| formula | symmetry | functional | result |
|---|---|---|---|
| Ag6Ga4Al2Se5S7 | P1, no. 1 | DFT-r2SCAN | mean interatomic distance between sulfur and its 4 nearest neighbouring atoms 2.420 angstrom |
| MgCdZn2Se3S | Cm, no. 8 | DFT-PBEsol | mean interatomic distance between sulfur and its 4 nearest neighbouring atoms 2.441 angstrom; mean interatomic distance between selenium and its 4 nearest neighbouring atoms 2.514 angstrom |
| CdHg2S3 | Cc, no. 9 | DFT-r2SCAN | mean interatomic distance between sulfur and its 4 nearest neighbouring atoms 2.563 angstrom |
| Mg3CdZn2Te3S3 | Pm, no. 6 | DFT-PBEsol | mean interatomic distance between sulfur and its 4 nearest neighbouring atoms 2.460 angstrom; mean interatomic distance between tellurium and its 4 nearest neighbouring atoms 2.708 angstrom |
| Ag2Ta2Se5S | Cm | DFT-r2SCAN | mean interatomic distance between sulfur and its 4 nearest neighbouring atoms 2.673 angstrom; mean interatomic distance between selenium and its 4 nearest neighbouring atoms 2.698 angstrom |
| Ag2Ga2SO3 | C2, no. 5 | DFT-HSE06 | mean interatomic distance between sulfur and its 4 nearest neighbouring atoms 2.419 angstrom; mean interatomic distance between oxygen and its 4 nearest neighbouring atoms 2.155 angstrom |
| Li2AgAsSe3S | Cm | DFT-PBEsol | mean interatomic distance between sulfur and its 4 nearest neighbouring atoms 2.364 angstrom; mean interatomic distance between selenium and its 4 nearest neighbouring atoms 2.494 angstrom |
| Mg2NiS2O2 | Cmmm, no. 65 | DFT-r2SCAN | mean interatomic distance between sulfur and its 4 nearest neighbouring atoms 2.499 angstrom |
| Li4Ge2S3O3 | P1, no. 1 | DFT-r2SCAN | mean interatomic distance between sulfur and its 4 nearest neighbouring atoms 2.318 angstrom |
| Cd8Te3Se4S | Cm, no. 8 | DFT-HSE06 | mean interatomic distance between sulfur and its 4 nearest neighbouring atoms 2.609 angstrom; mean interatomic distance between tellurium and its 4 nearest neighbouring atoms 2.811 angstrom |
| Cd4Zn2Se3STe2 | Cm, no. 8 | DFT-PBEsol | mean interatomic distance between sulfur and its 4 nearest neighbouring atoms 2.494 angstrom; mean interatomic distance between selenium and its 4 nearest neighbouring atoms 2.612 angstrom |
| Lu4Te3S3O | C2, no. 5 | DFT-r2SCAN | mean interatomic distance between sulfur and its 4 nearest neighbouring atoms 2.654 angstrom; mean interatomic distance between oxygen and its 4 nearest neighbouring atoms 2.356 angstrom |
| MgLi2SiSe3S | Cm, no. 8 | DFT-PBEsol | mean interatomic distance between sulfur and its 4 nearest neighbouring atoms 2.354 angstrom; mean interatomic distance between selenium and its 4 nearest neighbouring atoms 2.471 angstrom |
| Cd6Te3S2Se | Cm, no. 8 | DFT-r2SCAN | mean interatomic distance between sulfur and its 4 nearest neighbouring atoms 2.582 angstrom; mean interatomic distance between tellurium and its 4 nearest neighbouring atoms 2.817 angstrom |
| Mg2TeS | Cmmm, no. 65 | DFT-HSE06 | mean interatomic distance between sulfur and its 4 nearest neighbouring atoms 2.470 angstrom |
| Cd4TeSe2S | Cm | DFT-HSE06 | mean interatomic distance between sulfur and its 4 nearest neighbouring atoms 2.592 angstrom; mean interatomic distance between tellurium and its 4 nearest neighbouring atoms 2.792 angstrom |
| La2AgAs2S | C2/m, no. 12 | DFT-HSE06 | mean interatomic distance between sulfur and its 4 nearest neighbouring atoms 2.780 angstrom |
| Cu4Mg2SiGeSe7S | Pm, no. 6 | DFT-HSE06 | mean interatomic distance between sulfur and its 4 nearest neighbouring atoms 2.327 angstrom; mean interatomic distance between selenium and its 4 nearest neighbouring atoms 2.450 angstrom |
| CuHg2GaTe3S | Cm, no. 8 | DFT-r2SCAN | mean interatomic distance between sulfur and its 4 nearest neighbouring atoms 2.471 angstrom; mean interatomic distance between tellurium and its 4 nearest neighbouring atoms 2.728 angstrom |
| Cu2ZnIn2S5 | Cm, no. 8 | DFT-r2SCAN | mean interatomic distance between sulfur and its 4 nearest neighbouring atoms 2.389 angstrom |
| AgAlS2O8 | C2/m, no. 12 | DFT-HSE06 | mean interatomic distance between sulfur and its 4 nearest neighbouring atoms 1.460 angstrom |
| Li4Tl2Al2Se5S3 | P1 | DFT-PBEsol | mean interatomic distance between sulfur and its 4 nearest neighbouring atoms 2.428 angstrom |
| OsSbS | P21/c, no. 14 | DFT-HSE06 | mean interatomic distance between sulfur and its 4 nearest neighbouring atoms 2.408 angstrom |
| AuRhGeSeS3 | C2/m, no. 12 | DFT-HSE06 | mean interatomic distance between sulfur and its 4 nearest neighbouring atoms 2.401 angstrom; mean interatomic distance between selenium and its 4 nearest neighbouring atoms 2.541 angstrom |
| ZnCd5Se3S3 | Pm, no. 6 | DFT-PBEsol | mean interatomic distance between sulfur and its 4 nearest neighbouring atoms 2.515 angstrom |